| formula | case | theory | remark | log10 of the binding constant at 25 °C |
|---|---|---|---|---|
| [Ca(H$_2$O)$_9$]²⁺ + C$_2$O$_4$²⁻ = [Ca(C$_2$O$_4$)(H$_2$O)$_6$] + 3 H$_2$O (aqueous) | ligand, in any protonation state: oxalate | r2SCAN-D4/SMD//B3LYP-D4 with no outer waters | the same calculation in ωB97M-V/SMD missed its lab check; the method's mean absolute error on like measurements is 8.8 log units | 12.0 |